crystal; system; method; remark; energy of adsorption before reaction (negative = favourable) [eV]; reaction energy from separated reactants to separated products [eV]; final-state energy relative to the separated reactants (products still adsorbed) [eV]; energy required to desorb the volatile reaction product [eV]
bare α-quartz SiO2(0001), closed by siloxane bridges; "etch step (*O)SiF3 + HF(g) → *OH + SiF4(g) (HF breaking the last Si-O back bond; once the site has reacted with 3 HF), 1.44 nm² cell"; HSE06-D3(BJ)//r²SCAN+rVV10 with a ωB97M-V cluster correction; not checked against measurements; -0.25; -0.13; -0.46; 0.32
H-Ge(111) surface with each top Ge atom singly terminated; etch step (*Ge)SiH(OH)2 + HCl(g) → *GeH + SiHCl(OH)2(g) (HCl breaking the last Si-Ge back bond), simulation cell of 1.25 nm²; rev-vdW-DF2//r²SCAN+rVV10; not checked against measurements; -0.33; -0.61; -0.84; 0.23